Simulation summary

Q: What does r²SCAN + T-matrix and Boltzmann transport give for Be on Si's site in 3C-SiC in F-43m (charge -2, no free-carrier scattering, 1e20 defects/cm³) (remark: this method missed its lab check on dopants that give free carriers; the change in the bonds probably reaches beyond the atoms calculated)?
A: The lattice thermal conductivity at 300 K (with only the defect's mass change) is 419 W/(m K).